First-principles data

Compound & Space group & System & Method & Remark & Result \\
\hline
Hf2PtS2Se4 & Cm & +2% uniaxial strain along [001], other dimensions held & HSE06+D3(BJ) & - & theoretical energy band gap 1.6 eV \\
TiMo$_{2}$AlC$_{2}$ MAX phase & - & - & MS1 & - & density of states within about 0.4 eV of the Fermi energy 0.425 states/eV per atom \\
Ba1 Fe1 La1 O6 Ti1 & I-4 & - & r²SCAN & not the ground state & volume 12 Å³ per atom \\
Al5 As5 In1 Sb1 & Cm & ε_[010] = -0.8%, uniaxial & r²SCAN & - & theoretical energy band gap 1.3 eV \\